Computed values

According to HISS, Cd4HgSeTe4 (010) [Cm, #8] (9.1-Å-thick slab) has an electron affinity of 3.8 eV.

At the rev-vdW-DF2 level, a two-dimensional (2D) nanosheet of W2SeTe3 [P21/m, #11] (1L nanosheet) (remark: doubtful) shows an electron affinity of 3.9 eV.

At the HSE06 level, RbLi2YCl6 (11-20) [R-3, #148] (9.7-Å-thick slab) shows an electron affinity of 2.2 eV.

According to r²SCAN, Sr2ZrO4 (010) [Pbam, #55] (5.1-Å-thick slab) has an electron affinity of 1.1 eV.

According to HSE06, FrAsH (010) [C2/m, #12] (8.6-Å-thick slab) has an electron affinity of 2.5 eV.

At the rMGGAC level, a (001) film of Ca2CdO3 (about 10 Å thick ({110} on the underlying cubic axes)) shows an electron affinity of 1.2 eV.

According to r²SCAN, Cs2TeCl4Br2 (100) [I4/mmm, #139] (7.5-Å-thick slab) has an electron affinity of 3.7 eV.

According to HSE12s, a two-dimensional (2D) nanosheet of Mg2Al2Se5 [P-3m1, #164] (2 monolayers) has an electron affinity of 3.2 eV.

At the vdW-DF-cx level, a two-dimensional (2D) nanosheet of TaMo3ReS10 [Cm, #8] (2 monolayers) (remark: doubtful) shows an electron affinity of 4.8 eV.

At the HSE06 level, the (010) surface of InAl4As2Sb3 [Cm] (4.3 Å film) shows an electron affinity of 3.5 eV.

According to r²SCAN, the (100) surface of K5H3F2 [C2/m] (11.1 Å film) has an electron affinity of 0.6 eV.

At the r²SCAN level, Ba4Bi2O (100) [I4mm, #107] (10.4-Å-thick slab) shows an electron affinity of 1.8 eV.

According to rev-vdW-DF2, a sheet of SnSe2 has an electron affinity of 5.4 eV.

According to HISS, Al2PAs (110) [I-42d, #122] (3.9-Å-thick slab) has an electron affinity of 3.5 eV.

According to HSE06, the (100) surface of RbKMgH4 [I4mm] (10.1 Å film) has an electron affinity of 0.8 eV.

According to HISS+SOC, Hf2RuPdBi2 (010) [I-42d, #122] (4.5-Å-thick slab) has an electron affinity of 3.6 eV.